{"compound": "zircon-type BNbO4", "method": "GGA-PBEsol", "static dielectric constant": 16.9}